First-principles data

YCrSbO6 (P-31c), 121Sb Mössbauer spectrum / r2SCAN / isomer shift against InSb (Sb): 7.86 mm/s / quadrupole coupling (Sb): -1.86 mm/s / field gradient Vzz (Sb): 4.25 ×10²¹ V/m² / field gradient's asymmetry (Sb): 0.00
Cs$_2$Al$_2$Sb$_2$O$_7$ (P$\bar{3}$m1), 121Sb Mössbauer resonance / r2SCAN / isomer shift against InSb (Sb): -1.16 mm/s / quadrupole coupling (Sb): 14.36 mm/s / field gradient Vzz (Sb): -32.7 ×10²¹ V/m² / field gradient's asymmetry (Sb): 0.00
Li$_3$PuSb$_2$ (P$\bar{3}$m1), 121Sb Mössbauer resonance / r2SCAN / isomer shift against InSb (Sb): 1.52 mm/s / quadrupole coupling (Sb): -1.50 mm/s / field gradient Vzz (Sb): 3.43 ×10²¹ V/m² / field gradient's asymmetry (Sb): 0.57
Sc$_4$SbN$_2$S (P$\bar{6}$m2), 121Sb Mössbauer resonance / r2SCAN / isomer shift against InSb (Sb): -0.27 mm/s / quadrupole coupling (Sb): 12.74 mm/s / field gradient Vzz (Sb): -29.0 ×10²¹ V/m² / field gradient's asymmetry (Sb): 0.00
AuSbO$_4$ (Cc), 121Sb Mössbauer resonance / r2SCAN / isomer shift against InSb (Sb): 7.36 mm/s / quadrupole coupling (Sb): 7.70 mm/s / field gradient Vzz (Sb): -17.6 ×10²¹ V/m² / field gradient's asymmetry (Sb): 0.76
La$_4$GeSb (P2$_1$/m), 121Sb Mössbauer resonance / r2SCAN / isomer shift against InSb (Sb): 1.21 mm/s / quadrupole coupling (Sb): -3.11 mm/s / field gradient Vzz (Sb): 7.10 ×10²¹ V/m² / field gradient's asymmetry (Sb): 0.80
potassium sodium aluminum antimonide K2NaAlSb2 (Ibam), 121Sb Mössbauer spectroscopy / r2SCAN+rVV10 / isomer shift against InSb (Sb): 1.01 mm/s / quadrupole coupling (Sb): 6.90 mm/s / field gradient Vzz (Sb): -15.7 ×10²¹ V/m² / field gradient's asymmetry (Sb): 0.12
Y$_2$SnSb (Cmcm), 121Sb Mössbauer resonance / r2SCAN+rVV10 / isomer shift against InSb (Sb): 1.48 mm/s / quadrupole coupling (Sb): 1.79 mm/s / field gradient Vzz (Sb): -4.08 ×10²¹ V/m² / field gradient's asymmetry (Sb): 0.01
Tl5SbSe4 (C2/m), 121Sb Mössbauer spectrum / r2SCAN+rVV10 / isomer shift against InSb (Sb): -7.80 mm/s / quadrupole coupling (Sb): 0.54 mm/s / field gradient Vzz (Sb): -1.23 ×10²¹ V/m² / field gradient's asymmetry (Sb): 0.50
Y$_3$Sb$_2$Se (Immm), 121Sb Mössbauer resonance / r2SCAN+rVV10 / isomer shift against InSb (Sb): 1.64 mm/s / quadrupole coupling (Sb): 0.34 mm/s / field gradient Vzz (Sb): -0.78 ×10²¹ V/m² / field gradient's asymmetry (Sb): 0.45
UBiSb (P4/nmm), 121Sb Mössbauer resonance / r2SCAN+rVV10 / isomer shift against InSb (Sb): 0.57 mm/s / quadrupole coupling (Sb): -4.71 mm/s / field gradient Vzz (Sb): 10.8 ×10²¹ V/m² / field gradient's asymmetry (Sb): 0.67
LaIrSbO (P4/nmm), 121Sb Mössbauer resonance / r2SCAN / isomer shift against InSb (Sb): 1.42 mm/s / quadrupole coupling (Sb): 4.26 mm/s / field gradient Vzz (Sb): -9.72 ×10²¹ V/m² / field gradient's asymmetry (Sb): 0.00
CsSb$_2$F$_7$ (C2/c), 121Sb Mössbauer resonance / r2SCAN / isomer shift against InSb (Sb): -5.21 mm/s / quadrupole coupling (Sb): 15.62 mm/s / field gradient Vzz (Sb): -35.6 ×10²¹ V/m² / field gradient's asymmetry (Sb): 0.07
Sn$_3$SbAs$_4$ (Cmmm), 121Sb Mössbauer resonance / r2SCAN / isomer shift against InSb (Sb): -3.96 mm/s / quadrupole coupling (Sb): -0.15 mm/s
Ba$_2$Sb (I4/mmm), 121Sb Mössbauer resonance / r2SCAN+rVV10 / isomer shift against InSb (Sb): 1.21 mm/s / quadrupole coupling (Sb): 1.20 mm/s / field gradient Vzz (Sb): -2.74 ×10²¹ V/m² / field gradient's asymmetry (Sb): 0.00
double perovskite Sr$_2$AlSbO$_6$, 121Sb Mössbauer resonance / r2SCAN / isomer shift against InSb (Sb): 9.21 mm/s / quadrupole coupling (Sb): 0.00 mm/s
Ba$_8$SbP$_4$ (C2/m), 121Sb Mössbauer resonance / r2SCAN+rVV10 / isomer shift against InSb (Sb): 0.71 mm/s / quadrupole coupling (Sb): 6.71 mm/s / field gradient Vzz (Sb): -15.3 ×10²¹ V/m² / field gradient's asymmetry (Sb): 0.14
Zr4GeSb (P4/mcc), 121Sb Mössbauer spectrum / r2SCAN / isomer shift against InSb (Sb): 1.51 mm/s / quadrupole coupling (Sb): -11.32 mm/s / field gradient Vzz (Sb): 25.8 ×10²¹ V/m² / field gradient's asymmetry (Sb): 0.00
Ba$_4$MgSb$_3$O$_{12}$ (Im$\bar{3}$m), 121Sb Mössbauer resonance / r2SCAN / isomer shift against InSb (Sb): 3.82 mm/s / quadrupole coupling (Sb): 8.33 mm/s / field gradient Vzz (Sb): -19.0 ×10²¹ V/m² / field gradient's asymmetry (Sb): 0.00
rock-salt ScSb, 121Sb Mössbauer resonance / r2SCAN+rVV10 / isomer shift against InSb (Sb): 1.30 mm/s / quadrupole coupling (Sb): 0.00 mm/s
ZnCo2SbO6 (P1), 121Sb Mössbauer spectrum / r2SCAN / isomer shift against InSb (Sb): 7.15 mm/s / quadrupole coupling (Sb): -2.39 mm/s / field gradient Vzz (Sb): 5.44 ×10²¹ V/m² / field gradient's asymmetry (Sb): 0.34
MnSbTe$_3$ (Pnma), 121Sb Mössbauer resonance / r2SCAN+rVV10 / isomer shift against InSb (Sb): -5.06 mm/s / quadrupole coupling (Sb): 4.98 mm/s / field gradient Vzz (Sb): -11.4 ×10²¹ V/m² / field gradient's asymmetry (Sb): 0.40
CrSbO4 (P21/c), 121Sb Mössbauer spectrum / r2SCAN / isomer shift against InSb (Sb): 7.94 mm/s / quadrupole coupling (Sb): 5.36 mm/s / field gradient Vzz (Sb): -12.2 ×10²¹ V/m² / field gradient's asymmetry (Sb): 0.18
Sr$_2$AgSb (Amm2), 121Sb Mössbauer resonance / r2SCAN+rVV10 / isomer shift against InSb (Sb): 1.24 mm/s / quadrupole coupling (Sb): 5.27 mm/s / field gradient Vzz (Sb): -12.0 ×10²¹ V/m² / field gradient's asymmetry (Sb): 0.13
Fe$_4$Ni$_{15}$Sb (P4/mmm), 121Sb Mössbauer resonance / r2SCAN / isomer shift against InSb (Sb): 2.95 mm/s / quadrupole coupling (Sb): -2.93 mm/s / field gradient Vzz (Sb): 6.68 ×10²¹ V/m² / field gradient's asymmetry (Sb): 0.00
Nd$_3$Au$_3$Sb$_4$ (I$\bar{4}$3d), 121Sb Mössbauer resonance / r2SCAN+rVV10 / isomer shift against InSb (Sb): 0.46 mm/s / quadrupole coupling (Sb): 10.09 mm/s / field gradient Vzz (Sb): -23.0 ×10²¹ V/m² / field gradient's asymmetry (Sb): 0.00
Rb$_3$AcSb$_2$Se$_6$ (C2/m), 121Sb Mössbauer resonance / r2SCAN+rVV10 / isomer shift against InSb (Sb): -8.37 mm/s / quadrupole coupling (Sb): 0.56 mm/s / field gradient Vzz (Sb): -1.28 ×10²¹ V/m² / field gradient's asymmetry (Sb): 0.02
Zr$_2$BiSb (P6$_3$/mmc), 121Sb Mössbauer resonance / r2SCAN+rVV10 / isomer shift against InSb (Sb): 1.78 mm/s / quadrupole coupling (Sb): -1.51 mm/s / field gradient Vzz (Sb): 3.44 ×10²¹ V/m² / field gradient's asymmetry (Sb): 0.00
Pd$_5$Sb$_2$Te$_2$ (C2/m), 121Sb Mössbauer resonance / r2SCAN / isomer shift against InSb (Sb): -0.48 mm/s / quadrupole coupling (Sb): -2.65 mm/s / field gradient Vzz (Sb): 6.04 ×10²¹ V/m² / field gradient's asymmetry (Sb): 0.40
RbHgSb (P6$_3$/mmc), 121Sb Mössbauer resonance / r2SCAN+rVV10 / isomer shift against InSb (Sb): 0.10 mm/s / quadrupole coupling (Sb): 14.42 mm/s / field gradient Vzz (Sb): -32.9 ×10²¹ V/m² / field gradient's asymmetry (Sb): 0.00
Ba$_2$ZnSbN (P2$_1$/m), 121Sb Mössbauer resonance / r2SCAN+rVV10 / isomer shift against InSb (Sb): 1.20 mm/s / quadrupole coupling (Sb): -3.68 mm/s / field gradient Vzz (Sb): 8.40 ×10²¹ V/m² / field gradient's asymmetry (Sb): 0.88
CuSb (P6$_3$/mmc), 121Sb Mössbauer resonance / r2SCAN / isomer shift against InSb (Sb): -1.76 mm/s / quadrupole coupling (Sb): -3.36 mm/s / field gradient Vzz (Sb): 7.66 ×10²¹ V/m² / field gradient's asymmetry (Sb): 0.00